Calculated properties

Crystal & System & Theory & Remark & Result \\
\hline
near-interfacial V_O defect containing 2 added H atoms, a-Al2O3 on a-InGaZn4O7 & depth in a-InGaZn4O7 = 2.2 Å, relative to interface 1 & HISS & one site in one model; one charge is only metastable; the same calculation in HSE06 missed its lab check & thermodynamic charge-state transition energy (+2/+1) measured from the valence band top of amorphous InGaZn4O7 4.72 eV \\
an O vacancy near the interface of amorphous HfO2 on amorphous InGaZn4O7 & 2.0 Å into the amorphous InGaZn4O7 from interface 2, at a site bonded to 1 Ga + 1 In + 2 Zn & TASK & one site in one model; a metastable level in HSE06; the glass itself may hold the carrier; includes a wider rearrangement of the stack; not converged with the cell's size; the same calculation in HSE06 missed its lab check & thermodynamic charge-state transition energy (+1/0) measured from the valence band top of amorphous InGaZn4O7 0.97 eV \\